Simulation summary

We ran r2SCAN on a free-standing 0.63 nm thick (11-20) film of Pd2Al3 (space group P-3m1) (3 atomic layers) (remark: not checked against measurements) and found that its excess energy over the bulk crystal (0 K) is 0.467 eV/atom and its excess energy per nominal surface area (0 K) is 1.49 J/m².
When a Si atom (in SiH3; bonded to 3 H, and to O of the surface) of the adsorbed product of the step O-H* + SiH3(NiPr2) → O-SiH3* + HNiPr2 on TiN(111), with a full layer of O in the places of the next N, and H on one O in three (coverage 1.08 per nm²) is calculated with r2SCAN ΔSCF on r2SCAN+rVV10 geometries (remark: its lab check passed, but had no case like this; an idealized termination; the product may have lower forms), the core-level Si 2p3/2 binding energy (from the Fermi level, calibrated to one measured line) is 101.72 eV.
When W/Pd(100) (single adatom) is calculated with transition-state theory on r2SCAN+rVV10 with PBEsol's prefactor (remark: this method missed its lab check on barriers; the adatom is metastable, as it's lower once it enters or rearranges the surface; the slab's magnetism may be an artefact; the prefactor is assumed, and may be tenfold off; only a scale, as the barrier is under 3 kT), the rate per path of exchange with a surface atom (25 °C) is 3.9e+12 s⁻¹, the rate per path of exchange with a surface atom (100 °C) is 3.9e+12 s⁻¹, the rate per path of exchange with a surface atom (250 °C) is 3.9e+12 s⁻¹ and the rate per path of exchange with a surface atom (400 °C) is 3.9e+12 s⁻¹.
We ran BEEF-vdW on rescaled rev-vdW-DF2 geometries on substitutional Zn at the Si site 0.7 Å below the Si/Ti-terminated TiSi(210) surface (axes labelled so that b < c < a) (remark: the same calculation in rev-vdW-DF2 missed its lab check on pure metals; run without spin, though it may be magnetic) and found that its substitution energy (Zn taken from solid Zn, Si returned to solid Si) is 1.48 eV and its segregation energy (from the like site 5.0 Å deep, negative if this site is favored) is 0.20 eV.
When an ordered monolayer of the amine C4H11N (R-NH2 → RNH2*, R = butyl) on pristine (010) surface of β-Ga2O3 (molecules packed at 1.46 per nm², 1 to a cell) is calculated with rev-vdW-DF2 (remark: this kind of calculation missed its lab check), the monolayer thickness (from the uncoated surface's top atom to the molecules', not counting H) is 3.8 Å.
When the band of the Al-N stretch of NH2 bonded to Al and Hf (2 modes per cell) at the reacting site after the step N-H* + N-Hf(NH2)3* → (N)2Hf(NH2)2* + NH3 (earlier: HfCl4 binds at N-H and loses Cl as HCl, then NH3 replaces the grafted group's Cl with NH2, releasing HCl (three times)) on AlN(10-10) slab with a single H adsorbed on every top-layer N and a single NH2 on every top-layer Al (0.9 nm² supercell) is calculated with r2SCAN+rVV10 (remark: the product may have lower forms), the harmonic wavenumber of the band's lowest mode is 627 cm-1 and the harmonic wavenumber of the band's highest mode is 661 cm-1.
We ran PBEsol on the perovskite phase of NaTaO3 ((111) film at 0% biaxial strain, space group Pnma, pseudocubic axes a ≤ b ≤ c, single domain at 0 K and fixed strain) (remark: the same calculation in r2SCAN+rVV10 missed its lab check; functionals give different space groups; the soft mode is very sensitive to the pseudopotentials) and found that its mean static permittivity is 164, its static permittivity normal to the film is 150, its static permittivity along a is 157, its static permittivity along b is 157 and its static permittivity along c is 179.
When an O atom (bonded to 1 Ga and 2 Zn; 3.47 Å from the defect) at interstitial H (charge -1; as a hydroxyl; nearest metals Ga at 2.5 Å, Ga at 2.6 Å, Zn at 2.6 Å, Zn at 2.9 Å and Zn at 3.4 Å) in amorphous gallium zinc oxide with an atomic Ga:Zn ratio of 1:1 is calculated with r2SCAN (remark: not checked against measurements; a learned potential made the glass; metals trap two of the electrons; includes a lasting rearrangement of the glass; without the cell's charged background, about 0.2 eV higher per unit of positive charge; with the core hole its sign may differ), the initial-state O 1s binding-energy shift (relative to its element's mean in the defect-free film) is -0.47 eV and the initial-state O 1s binding-energy shift (relative to the same atom without the defect) is 0.06 eV.
When dissolved Mn in TiSi2 (space group No. 63) (rich limits from the elemental reference phases or the onset of spontaneous vacancy formation, neglecting secondary compound phases) is calculated with RPBE on r2SCAN geometries (remark: not checked against measurements), the equilibrium activation energy of diffusion as an interstitial, from its most stable site (Ti-rich) is 4.39 eV and the equilibrium activation energy of diffusion as an interstitial, from its most stable site (Si-rich) is 3.84 eV.
When an O atom (bonded to 1 P at 1.61 Å and 1 Si at 1.64 Å with an angle of 140°; bonded to the added P; 0.8 Å into the amorphous SiO2 from the interface) at a Ge dangling bond (backed by two Ge and one O) with P in place of the Ge (charge 0; 0.6 Å into the Ge from the interface) in a stack of Ge(001)–SiO2 interface is calculated with r2SCAN ΔSCF on HSE06 geometries (remark: atoms' shifts narrowly missed their lab check; one small model of the interface), the core-level O 1s binding-energy shift (relative to the same atom without the defect) is 0.95 eV.
When an O atom (bonded to 3 Al at 1.75 to 1.89 Å; 2.7 Å from the defect's centre; 2.6 Å into the amorphous Al2O3 from the interface) at an O vacancy with 2 N in place of 2 O beside it (charge +2; 0.6 Å into the amorphous Al2O3 from the interface) in a stack of amorphous Al2O3 film on amorphous InGaZnO4 is calculated with HSE06 ΔSCF (remark: atoms' shifts narrowly missed their lab check; one small model of the interface; includes a wider rearrangement of the stack; an unsure alignment; atoms move off their sites), the core-level O 1s binding-energy shift (relative to the mean line inside the amorphous Al2O3 without the defect) is 0.88 eV.
When F on O's site next to interstitial H in ZrSiO4 (space group I41/amd) (charge +1, spin 1/2, about C1 symmetry, nucleus: O with 1 Si at 1.61 Å and 2 Zr at 2.20 to 2.23 Å, 2.2 Å from the atom with the most spin) is calculated with r2SCAN on HSE06 geometries (remark: this charge is never the stable one; in a test radical the isotropic part was over 25% off the all-electron value), the isotropic ¹⁷O hyperfine coupling a is -1.64 MHz and the axial ¹⁷O hyperfine coupling b (A∥ = a + 2b) is -1.94 MHz.
When an O atom (bonded to 1 In and 2 Ga at 1.83 to 2.27 Å) in amorphous indium gallium oxide with an atomic In:Ga ratio of 2:1 (melt-quench model no. 7, without defects) is calculated with HSE06 on r2SCAN geometries (remark: such values missed their lab check; a learned potential made the glass), the quadrupole coupling C_Q of ¹⁷O is 5.53 MHz.
We ran LAK on r2SCAN geometries on an In atom (bonded to 5 O; 3.55 Å from the defect) at interstitial H (charge -1; as a hydroxyl; nearest metals In at 2.6 Å, In at 2.6 Å, In at 2.9 Å, In at 3.2 Å and In at 3.5 Å) in amorphous indium gallium oxide with an atomic In:Ga ratio of 3:1 (remark: such values missed their lab check, which had only other elements; a learned potential made the glass; metals trap two of the electrons, and in HSE06 such forms are almost never as stable as charge +1; the sign means little, as η is near 1) and found that its quadrupole coupling C_Q of ¹¹⁵In is 275 MHz.
We ran HSE06 on a complex of aluminum incorporated on the silicon sublattice and a hydrogen interstitial (Al_Si–H_i) in α-quartz SiO2 (space group No. 154) (spin magnetic moments of 1 and 0 μB in charge states -1 and -2, respectively) (remark: one charge is never the lowest (negative U); the pair isn't bound at some charges; one vibration describes it poorly; such values missed their lab check) and found that its Huang Rhys factor (charge -1, from the geometry of charge -2) is 60, its effective phonon energy (charge -1, along the -1/-2 configuration coordinate) is 37 meV, its Huang Rhys factor (charge -2, from the geometry of charge -1) is 34, its effective phonon energy (charge -2, along the -1/-2 configuration coordinate) is 73 meV and its emission width at 0 K (hole capture at charge -2) is 0.69 eV.
We ran rev-vdW-DF2//r2SCAN+rVV10 on the etch step *RuCl3 + *Cl → RuCl4(g) (the Ru is an adatom, and takes Cl from the terrace) on Ru(10-10) with 6.5 Cl per nm² on its terrace (0.92 nm² cell) (remark: not checked against measurements; a structure isn't fully relaxed; its electronic state is in doubt; r2SCAN+rVV10's magnetism here may be an artefact; the open-shell product is less sure) and found that its overall barrier (largest rise from any state to a later one, desorption included) is 5.63 eV.
We ran PBE0-D3(BJ)/SMD//B3LYP-D4 with no outer waters and a literature proton hydration energy on the acid dissociation [Hg(C2H3N3)(H2O)5]²⁺ ⇌ [Hg(C2H3N3)(OH)(H2O)]⁺ + 3 H2O + H⁺ in water (ligand, in any protonation state: 1,2,4-triazole) (remark: the same calculation in ωB97M-V/SMD missed its lab check; the method's mean absolute error on like measurements is 4.1 log units) and found that its pKa at 25 °C is -5.7.
When a complex of indium incorporated on the tin sublattice and antimony incorporated on the tin sublattice (In_Sn–Sb_Sn) in tetragonal rutile SnO2 (q = +1, S = 1/2, approximate Cs symmetry) is calculated with HSE06, the net spin on all the In atoms is 0.00 electrons, the net spin on all the O atoms is 1.02 electrons, the net spin on all the Sb atoms is 0.00 electrons and the net spin on all the Sn atoms is -0.02 electrons.
When gaseous RuHCl5 is calculated with ωB97M-V//ωB97X-D3(BJ) (remark: spin-contaminated; a species has a lower, rearranged form), the ground-state spin multiplicity is 3.
When an O atom (bonded to 4 In; 2.63 Å from the defect) at an O vacancy (charge 0; the missing O was bonded to 3 In and 1 Ga; nearest metals In at 1.9 Å, In at 2.1 Å, In at 2.3 Å, Ga at 2.9 Å and Zn at 3.3 Å) in amorphous 3:1:2 indium-gallium-zinc oxide is calculated with LAK on r2SCAN geometries (remark: such values missed their lab check; a learned potential made the glass), the quadrupole coupling C_Q of ¹⁷O is 4.36 MHz.
When iodine adatom on Si-terminated PtSi(011) (lattice axes b < a < c) bearing 5.1 preadsorbed F atoms per square nanometre (1.58 nm² surface supercell) is calculated with optB88-vdW//rev-vdW-DF2 (remark: the same calculation in rev-vdW-DF2 missed its lab check on clean surfaces), the adsorption energy (negative if bound) is -1.77 eV and the change in adsorption energy from the clean surface (positive if weaker) is 0.95 eV.
When an O atom (bonded to 2 Ga and 1 Zn; 2.59 Å from the defect) at interstitial H (charge -1; as H on metal; nearest metals Ga at 1.6 Å, Zn at 2.1 Å, Ga at 2.3 Å, Ga at 2.9 Å and Ga at 3.1 Å) in amorphous gallium zinc oxide with an atomic Ga:Zn ratio of 2:1 is calculated with r2SCAN (remark: such values missed their lab check; a learned potential made the glass; usually not the lowest form at this charge; includes a lasting rearrangement of the glass), the quadrupole coupling C_Q of ¹⁷O is 3.39 MHz and the field-gradient asymmetry η is 0.85.
When a Zn atom (bonded to 4 O; 3.90 Å from the defect) at an O vacancy (charge 0; the missing O was bonded to 4 Zn; nearest metals Zn at 1.7 Å, Zn at 1.8 Å, Zn at 1.9 Å, Zn at 2.1 Å and Zn at 3.2 Å) in amorphous In-Zn oxide (In:Zn = 1:5) is calculated with r2SCAN (remark: not checked against measurements; a learned potential made the glass; it may ionize in a larger cell; with the core hole its sign may differ), the initial-state Zn 1s binding-energy shift (relative to its element's mean in the defect-free film) is -0.02 eV and the initial-state Zn 1s binding-energy shift (relative to the same atom without the defect) is 0.01 eV.
When the gas-phase dissociative ionization e⁻ + Ti(SiH3)(NMe2)3 → Ti(NMe2)3⁺ + SiH3 + 2 e⁻ is calculated with PBE0-D3(BJ)//ωB97X-D3(BJ) (remark: not checked against measurements), the thermochemical threshold energy at 0 K is 8.02 eV.